Computed values

formula	symmetry	system	method	result
Sc4IrPtGa2	R-3m, No. 166	(0001) in-plane biaxial strain of -0.8%	DFT (PBEsol)	out-of-plane strain ε⊥ for the (0001) orientation 0.645 %
AgCu2Co	P-6m2	-	EAM (force field)	lowest Γ-point phonon frequency excluding acoustic modes (imaginary reported as negative) 51.32 1/cm
Nb2TaGeO8	Pmm2, No. 25	-	DFT (PBEsol)	d_max from Nb to its first coordination shell 2.370 Å
ordered Cu3Sn0.5Si0.5	Pmm2, No. 25	uniaxial strain ε = +2.4% along [010]	DFT (PBEsol)	average volume per atom 13 Å³ per atom